compound & space group & case & theory & result & expt. \\
\hline
defect chalcopyrite Ga$_{2}$CdS$_{4}$ & I$\bar{4}$ & - & GW (G₀W₀@r2SCAN) & calculated band gap 3.8 eV & band gap 3.44 eV (defect chalcopyrite, 298 K) \\
PbCu$_{2}$YP$_{2}$ & P$\bar{3}$m1 & - & r2SCAN & energy of formation -0.7 eV per atom & - \\
wurtzite BeSe & - & - & r2SCAN & density 4.24 g/cm³; energy above competing phases 7 meV/atom; cohesive energy 4.09 eV/atom & BeSe (F-43m): cohesive energy 725 kJ/mol, or 3.76 eV per atom (heats of formation); BeSe (sphalerite, F-43m): density 4.315 g/cm³ \\
Ra2TeSe & R-3m & As on Se's site & r2SCAN+rVV10, against HSE06's band edges & defect's donor level, below the conduction-band bottom 2.25 eV; dopant's acceptor level above the valence-band top 1.22 eV; defect's deepest level, from the nearer band edge 1.22 eV & - \\
MoS2: monolayer MoS2 with 3 H added and 1 S removed, structure 970cc3 & - & - & our DFT code (PBEsol) & energy from the start -0.60 eV & - \\
CdCa$_{2}$Br$_{6}$ & P$\bar{3}$1m & - & vdW-DF3-opt2 & volume 31 Å³ per atom & - \\
LaLuSeS2 & Pnma & - & r2SCAN & density 6.07 g/cm³; energy above competing phases 7 meV/atom; cohesive energy 5.71 eV/atom & - \\
ThBrF$_{3}$ & Pnma & - & DD-r2SCANH with spin-orbit coupling & excess of the least direct gap over the band gap by DD-r2SCANH 0.00 eV & - \\
LiI·H2O & Imma & ion: Li, by: vacancy, directions: 3 & r2SCAN (on a learned potential's structures, which DFT didn't relax again where its forces were small, with any size correction from that potential's own relaxations) & migration barrier for Li by vacancies in all three directions 0.34 eV & - \\
2H-ZnS & - & - & DD-RSH-CAM with spin-orbit coupling & calculated excess of the least direct gap over the band gap by DD-RSH-CAM 0.00 eV & - \\
SiO$_{2}$ with the CAN topology at 480 K and 8 bar & - & - & PBE-D3(BJ) & energy above the quartz form 10.4 kJ/mol per T & - \\
MoSe$_{2}$ with Nb impurities at 10^20 cm⁻³, grown at 1100 °C under conditions corresponding to 0.7 on a scale from anion-poor (0) to anion-rich (1) & - & - & VASP (PBEsol with hybrid band edges) & log10 of the holes per cm³ 19.07; supersaturation -0.573 eV & - \\